First-principles data

Crystal & Symmetry & Case & Functional & Remark & Result \\
\hline
trigonal ordered Ba$_{1.5}$Sr$_{0.5}$GeO$_3$ & P$\bar{3}$m1, trigonal & under biaxial strain of +2% in the (10$\bar{1}$0) plane & rev-vdW-DF2 & doubtful & electron band mass 0.95 m_e \\
orthorhombic Mo2 Si4 Ta1 Ti1 & Pmm2, orthorhombic & under biaxial strain of +1.2% in the (100) plane & SevenNet-0 (machine-learned potential) & - & average volume per atom 16 Å³ per atom \\